{"formula": "CoNiGeSi", "sg": "Pmc21, #26", "xc": "PET-OMat-S (machine-learned potential)", "ΔHf [eV/atom]": -0.4}
{"formula": "In7Te10", "sg": "R32, #155", "xc": "PET-OMat-S (machine-learned potential)", "ΔHf [eV/atom]": -0.3}
{"formula": "In2Ga4N3As3", "sg": "P3m1, #156", "xc": "MACE-MPA-0 (machine-learned potential)", "ΔHf [eV/atom]": -0.1}
{"formula": "HfZrN2S", "sg": "Cm, #8", "xc": "r²SCAN", "ΔHf [eV/atom]": -1.9}
{"formula": "Ag4Cu4Zn3Cd", "sg": "Pmm2, #25", "xc": "PET-OMAD-S (machine-learned potential)", "ΔHf [eV/atom]": 0.1}
{"formula": "Nb2SeS3Br4", "sg": "Cm, #8", "xc": "r²SCAN+D3(BJ)", "ΔHf [eV/atom]": -1.1}
{"formula": "Pt4O4Se3S", "sg": "P3m1, #156", "xc": "vdW-DF-cx", "ΔHf [eV/atom]": -0.4}
{"formula": "SnPt2Se6", "sg": "C2/m", "case": "sheet, 1 layer", "xc": "PBE+D3(BJ)", "ΔHf [eV/atom]": -0.3}
{"formula": "IrRu3Rh6Ni2Al12", "sg": "Fmm2, #42", "xc": "optB86b-vdW", "remark": "doubtful: it includes the strain energy of another functional's geometry", "ΔHf [eV/atom]": -0.9}
{"formula": "W3MoSi8", "sg": "P2/m, #10", "xc": "GGA-PBEsol", "ΔHf [eV/atom]": -0.5}
{"formula": "Bi4AsTe4Cl", "sg": "C2/m", "case": "sheet, 1 layer", "xc": "MACE-MPA-0+D3(BJ) (machine-learned potential)", "ΔHf [eV/atom]": -0.2}
{"formula": "Mn3CoIr2Ge6", "sg": "Cmmm, #65", "xc": "MACE-MPA-0 (machine-learned potential)", "ΔHf [eV/atom]": -0.1}